First-principles data

NiSnSb (R-3m), substitutional Bi impurity at the Sb site, 1 in 8 / SOGGA / substitutional energy 0.25 eV
MoSi2-type Ti2Pd (I4/mmm), substitutional Mg impurity at the Pd site, 1 in 9 / DFT-PBEsol (remark: doubtful) / substitutional energy 1.97 eV
TiCu6GeSe8 (I-4m2), substitutional P impurity at the Se site (next to 3 Cu and 1 Ti), 1 in 16 / DFT-HSE06 (remark: doubtful: it includes the strain energy of another functional's geometry) / substitutional energy 1.55 eV
full-Heusler MnFe2Si, substitutional Pd impurity at the Si site, 1 in 8 / r²SCAN+rVV10 (remark: doubtful: it includes the strain energy of another functional's geometry) / substitutional energy 3.15 eV
Hf2ZrTiN4 (P3m1), substitutional C impurity at the N site (next to 6 Hf), 1 in 16 / DFT-r2SCAN / substitutional energy 1.89 eV
TlMo2O2Cl7 (P-1), substitutional Sb impurity at the Mo site (5-fold site), 1 in 8 / DFT-r2SCAN (remark: doubtful: it includes the strain energy of another functional's geometry) / substitutional energy 3.92 eV
metacinnabar (mercuric sulfide), substitutional Co impurity at the Hg site, 1 in 16 / r²SCAN+rVV10 / substitutional energy -0.47 eV
ordered Sc0.5In0.5N (R3m), substitutional S impurity at the N site (site 2 of 8), 1 in 24 / DFT-PBEsol / substitutional energy 0.61 eV
CaSn2O4 (Imma), Ge substituting for Sn (6-fold site), 1 in 8 / DFT (LDA) (remark: doubtful: it includes the strain energy of another functional's geometry) / substitutional energy -0.04 eV
Ti3TaAl2C2 (P3m1), substitutional Ag impurity at the Ti site (site 2 of 3), 1 in 12 / DFT-PBEsol / substitutional energy 3.87 eV
Ba4In2O (I4_1/amd), substitutional Si impurity at the In site, 1 in 8 / PET-OMAD-S (machine-learned potential) / substitutional energy 0.35 eV
SrPtAs (I4_1md), substitutional Ca impurity at the Sr site, 1 in 10 / DFT-PBEsol / substitutional energy 0.06 eV
TlSn2Br5 (Fmmm), substitutional Ge impurity at the Sn site, 1 in 8 / PET-OMat-S (machine-learned potential) / substitutional energy 0.61 eV
La2AgCu3Al4 (P-4m2), substitutional Au impurity at the Ag site, 1 in 4 / r²SCAN+SOC (remark: doubtful: it includes the strain energy of another functional's geometry) / substitutional energy -1.22 eV
Ti2Ru5Al3 (P-1), Cd substituting for Al (site 1 of 2), 1 in 9 / DFT-HSE06 / substitutional energy 3.32 eV
HfCl2Br2 (P2/c), V substituting for Hf, 1 in 6 / PET-OMat-S+D3(BJ) (machine-learned potential) / substitutional energy 3.63 eV